r2SCAN with a full core hole gives an O atom (neighbours Ga at 1.80 Å (which has 4 O), Zn at 2.00 Å (5 O), In at 2.11 Å (6 O)) in a-InGaZnO4 obtained at a quenching rate of 270 K ps⁻¹ (defect-free, melt-quenched sample 7, broadened by 1 eV, energy scale aligned to the experimental peak of ZnO) (remark: not checked against measurements; a learned potential made the glass) an O K-edge absorption intensity at the top of peak 1 of 3 (as a cross section) of 1.06 Mb, a maximum cross-section σ_max of O K-edge absorption peak 2 of 3 of 0.74 Mb and an oxygen K-edge X-ray absorption cross section at peak 3 of 3 of 0.60 Mb.
r2SCAN with half a core hole predicts that an O atom (neighbours Ga at 1.79 Å (which has 4 O), In at 2.00 Å (4 O); 2.5 Å from the defect) at an O vacancy (charge +2; the missing O was bonded to 4 Ga; nearest metals Ga at 2.2 Å, Ga at 2.3 Å, Ga at 3.1 Å, Ga at 3.1 Å and Ga at 3.1 Å) in amorphous In-Ga oxide (In:Ga = 1:5) (1 eV broadening, energy scale calibrated to ZnO's measured peak) (remark: not checked against measurements; a learned potential made the glass; includes a lasting rearrangement of the glass) has an O K-edge absorption intensity at the top of peak 1 of 5 (as a cross section) of 0.59 Mb, a maximum cross-section σ_max of O K-edge absorption peak 2 of 5 of 0.75 Mb, an oxygen K-edge X-ray absorption cross section at peak 3 of 5 of 0.78 Mb, a σ_abs at the 4th of 5 O K-edge maxima of 0.83 Mb and a σ_abs at the 5th of 5 O K-edge maxima of 0.42 Mb.
LAK with a full core hole on r2SCAN geometries predicts that an O atom (of a hydroxyl; neighbours In at 2.16 Å (which has 6 O), In at 2.30 Å (5 O), In at 2.37 Å (6 O); H at 0.979 Å; 0.98 Å from the defect) at interstitial H (charge +1; as a hydroxyl; nearest metals In at 2.5 Å, In at 2.5 Å, In at 2.6 Å, In at 3.1 Å and Ga at 3.3 Å) in amorphous In-Ga-Zn oxide (In:Ga:Zn = 3:2:1) (1 eV broadening, energy scale calibrated to ZnO's measured peak) (remark: not checked against measurements; a learned potential made the glass) has an O K-edge absorption intensity at the top of peak 1 of 2 (as a cross section) of 1.24 Mb and a maximum cross-section σ_max of O K-edge absorption peak 2 of 2 of 0.78 Mb.
r2SCAN with a full core hole gives an O atom (neighbours Ga at 1.87 Å (which has 4 O), Ga at 1.90 Å (5 O), Zn at 1.96 Å (4 O)) in amorphous Ga-Zn oxide (Ga:Zn = 1:1) (defect-free, quenched sample 2, 1 eV broadening, energy scale calibrated to ZnO's measured peak) (remark: not checked against measurements; a learned potential made the glass) an O K-edge absorption intensity at the top of peak 1 of 3 (as a cross section) of 1.09 Mb, a maximum cross-section σ_max of O K-edge absorption peak 2 of 3 of 0.94 Mb and an oxygen K-edge X-ray absorption cross section at peak 3 of 3 of 0.56 Mb.
r2SCAN with a full core hole gives an O atom (of a hydroxyl; neighbours Ga at 1.91 Å (which has 5 O), Ga at 2.08 Å (5 O), In at 2.52 Å (6 O); H at 0.978 Å; 0.98 Å from the defect) at interstitial H (charge +1; as a hydroxyl; nearest metals Ga at 2.4 Å, In at 2.4 Å, Ga at 2.6 Å, Ga at 2.6 Å and In at 2.8 Å) in amorphous indium gallium oxide with an atomic In:Ga ratio of 2:1 (convolved with a 1 eV broadening function, energies calibrated on the observed peak of ZnO) (remark: not checked against measurements; a learned potential made the glass; includes a lasting rearrangement of the glass) an O K-edge absorption intensity at the top of peak 1 of 2 (as a cross section) of 1.34 Mb and a maximum cross-section σ_max of O K-edge absorption peak 2 of 2 of 1.19 Mb.
LAK with a full core hole on r2SCAN geometries gives an O atom (neighbours Ga at 1.88 Å (which has 5 O), Zn at 1.95 Å (4 O), Zn at 2.00 Å (4 O), In at 2.42 Å (6 O)) in amorphous In-Ga-Zn oxide (In:Ga:Zn = 1:4:1) (defect-free, quenched sample 3, 1 eV broadening, energy scale calibrated to ZnO's measured peak) (remark: not checked against measurements; a learned potential made the glass) an O K-edge absorption intensity at the top of peak 1 of 4 (as a cross section) of 1.03 Mb, a maximum cross-section σ_max of O K-edge absorption peak 2 of 4 of 0.64 Mb, an oxygen K-edge X-ray absorption cross section at peak 3 of 4 of 0.54 Mb and a σ_abs at the 4th of 4 O K-edge maxima of 0.56 Mb.
r2SCAN with a full core hole predicts that the mean spectrum of 8 random O atoms in amorphous gallium zinc oxide with an atomic Ga:Zn ratio of 5:1 (defect-free, melt-quenched sample 3, broadened by 1 eV, energy scale aligned to the experimental peak of ZnO) (remark: not checked against measurements; a learned potential made the glass) has a peak photoabsorption cross section in the single-peaked O K-edge spectrum of 1.09 Mb.
r2SCAN with half a core hole gives an O atom (neighbours In at 2.13 Å (which has 6 O), In at 2.27 Å (6 O), In at 2.28 Å (6 O), In at 2.35 Å (6 O)) in amorphous multicomponent oxide with In, Ga and Zn cations in a mole ratio of 4:1:1 (defect-free, melt-quenched sample 5, broadened by 1 eV, energy scale aligned to the experimental peak of ZnO) (remark: not checked against measurements; a learned potential made the glass) an O K-edge absorption intensity at the top of peak 1 of 2 (as a cross section) of 1.34 Mb and a maximum cross-section σ_max of O K-edge absorption peak 2 of 2 of 0.85 Mb.